First-principles data

| crystal | symmetry | system | functional | remark | result | experiment |
|---|---|---|---|---|---|---|
| MgAgZnGe | F$\bar{4}$3m, #216 | - | SevenNet-l3i5 (machine-learned potential) | - | elastic modulus C$_{11}$ 44.85 GPa; elastic modulus C$_{12}$ 66.22 GPa; elastic modulus C$_{44}$ -3.08 GPa | - |
| B2 TaRu | Pm-3m | - | MACE-MPA-0 (machine-learned potential) | doubtful: the cell is unstable against strain in DFT | elastic modulus C$_{11}$ 131.6 GPa; elastic modulus C$_{12}$ 232.3 GPa; elastic modulus C$_{44}$ 42.64 GPa | - |
| SnPb | Fm$\bar{3}$m, #225 | constrained to the SnSb lattice | PET-OMat-S (machine-learned potential) | - | elastic modulus C$_{11}$ 130.1 GPa; elastic modulus C$_{12}$ 22.50 GPa; elastic modulus C$_{44}$ -0.21 GPa | - |
| YAlP$_{2}$ | P3m1, #156 | constrained to the InAlP$_{2}$ lattice | DFT-PBE | - | elastic modulus C$_{11}$ 97.63 GPa; elastic modulus C$_{12}$ 75.95 GPa; elastic modulus C$_{13}$ 78.27 GPa; elastic modulus C$_{33}$ 109.2 GPa; elastic modulus C$_{44}$ -36.70 GPa | - |
| ScLuO$_{3}$ | P3m1, #156 | - | MACE-MPA-0 (machine-learned potential) | - | elastic modulus C$_{11}$ 268.2 GPa; elastic modulus C$_{12}$ 147.4 GPa; elastic modulus C$_{13}$ 107.9 GPa; elastic modulus C$_{33}$ 190.0 GPa; elastic modulus C$_{44}$ 85.75 GPa | - |
| SnSe (tin selenide) | Fm$\bar{3}$m, #225 | constrained to the GeSe lattice | DFT-PBEsol | - | elastic modulus C$_{11}$ 314.5 GPa; elastic modulus C$_{12}$ 30.33 GPa; elastic modulus C$_{44}$ -10.37 GPa | - |
| YLiOTe | P3m1, #156 | - | MACE-MPA-0 (machine-learned potential) | - | elastic modulus C$_{11}$ 85.89 GPa; elastic modulus C$_{12}$ 67.06 GPa; elastic modulus C$_{13}$ 30.36 GPa; elastic modulus C$_{33}$ 113.2 GPa; elastic modulus C$_{44}$ -11.48 GPa | - |
| fcc Fe | Fm-3m | - | CHGNet 0.3.0 (machine-learned potential) | not the ground state | elastic modulus C$_{11}$ 32.58 GPa; elastic modulus C$_{12}$ 54.37 GPa; elastic modulus C$_{44}$ 67.34 GPa | C11 154 GPa (fcc, 1428 K), C12 122 GPa (γ (fcc), single crystal, 1428 K, adiabatic, approximate), C44 77 GPa (γ (fcc), single crystal, 1428 K, adiabatic, approximate) |